DFT results

- AgFe<sub>2</sub>GaTe<sub>4</sub> (I-42m, no. 121): r²SCAN+rVV10 Ag 4d PDOS per atom integrated over occupied states 9.9, occupied Ag 4d band center relative to the valence band maximum -4.22 eV, Fe 3d PDOS per atom integrated over occupied states 6.5, occupied Fe 3d band center relative to the valence band maximum -3.18 eV, Ga 4s PDOS per atom integrated over occupied states 1.2, occupied Ga 4s band center relative to the valence band maximum -7.37 eV
- KCo(CO3)(PO4) (P-1): hybrid DFT (HSE06) theoretical band gap 2.5 eV
- Rh<sub>5</sub>Ir (C2/m, no. 12): DFT (r2SCAN) C44 211 GPa, C55 159 GPa, C66 211 GPa, C15 36.0 GPa, C25 -0.6 GPa, C35 -37.7 GPa
- CaMg<sub>3</sub>In<sub>9</sub> (C2/m, no. 12): DFT (r2SCAN) Ca 3d PDOS at E<sub>F</sub> (states/eV/Ca atom) 0.29, In 5s PDOS at E<sub>F</sub> (states/eV/In atom) 0.13, In 5p PDOS at E<sub>F</sub> (states/eV/In atom) 0.33
- Sc<sub>5</sub>CoIn<sub>4</sub> (P4/mmm, no. 123): DFT (r2SCAN) absorptive part ε<sub>2</sub> of the interband dielectric function averaged from 800 to 2500 nm 26
- HgIn2TeS3 (P1): r²SCAN+SOC spin splitting ΔE<sub>VB</sub> 18 meV, coefficient α of the SOC-induced valence-band spin splitting 0.37 eV Å, SOC-induced conduction-band spin splitting 11 meV, CB spin-splitting coefficient α 0.47 eV Å
- LiRa<sub>2</sub>IO<sub>6</sub> (Fm-3m, no. 225): DFT (r2SCAN) electron effective mass for density of states calculations 0.55 m0, conduction band effective density of states N<sub>c</sub> at 300 K 1e+19 cm⁻³, energy separation between the two lowest conduction bands 3.36 eV, hole mass 3.1 m0, hole density-of-states effective mass 12 m0, N<sub>v</sub> at 300 K 1.1e+21 cm⁻³
- Ba4Ir6O19 (I23): DFT (r2SCAN) bulk modulus B 121 GPa